amorphous Ga2O3, Ga atom (bonded to 4 O; 3.89 Å from the defect) at an O vacancy with one H 2.6 Å away (charge -1; as H on metal; the missing O was bonded to 4 Ga; the metals nearest to the vacant site are Ga at 1.5 Å, Ga at 1.8 Å, Ga at 2.3 Å, Ga at 2.3 Å and Ga at 3.3 Å) by r²SCAN (remark: not checked against measurements; a learned potential made the glass; metals trap two of the electrons; without the cell's charged background, about 0.2 eV higher per unit of positive charge; with the core hole its sign may differ) -> initial-state Ga 1s core-level binding energy shift relative to the Ga average in the defect-free film -0.38 eV, initial-state Ga 1s core-level binding energy shift relative to the same atom in the defect-free structure 0.06 eV
HCHO* → HCO* + H* on Cp-precovered Ir(111) (1.9 Cp/nm²), lateral cell area: 1.61 nm² by harmonic transition-state theory on optB88-vdW//rev-vdW-DF2 (remark: the same calculation in rev-vdW-DF2 missed its lab check on clean surfaces' barriers; the layer has a lower arrangement that the search missed; the saddle is mainly another motion than the bond's breaking) -> log10 of the forward rate constant in s⁻¹ at 200 °C 11.6, log10 of the forward rate constant in s⁻¹ at 300 °C 11.9, log10 of the forward rate constant in s⁻¹ at 400 °C 12.0, log10 of the reverse rate constant in s⁻¹ at 300 °C, per site at unit coverages 5.6
amorphous In-Zn oxide (In:Zn = 1:2), O atom (bonded to 2 In and 2 Zn; 3.69 Å from the defect) at an O vacancy holding one H (charge -1; as H on metal; the missing O was bonded to 2 In and 2 Zn; nearest metals Zn at 1.9 Å, In at 2.1 Å, In at 2.3 Å, Zn at 2.7 Å and Zn at 3.2 Å) by r²SCAN (remark: such values missed their lab check; a learned potential made the glass; it may ionize in a larger cell; metals trap two of the electrons, and in HSE06 such forms are almost never as stable as charge +1) -> electric quadrupole coupling constant C_Q of the O-17 nucleus 1.25 MHz, ηQ 0.43
SiO2 cluster model Si(OSiH3)F2-OSiH3 at the intermediate stage of aqueous H3O⁺ acid hydrolysis of its Si-O bond, no further explicit waters, etchant at 1 mol/L, associative path; at this point: adduct by ωB97M-V/SMD//B3LYP-D4 -> Si–O(leaving group) Wiberg bond index 0.44, IAO charge on the central Si atom 2.04 e, IAO atomic charge on the departing O atom -0.80 e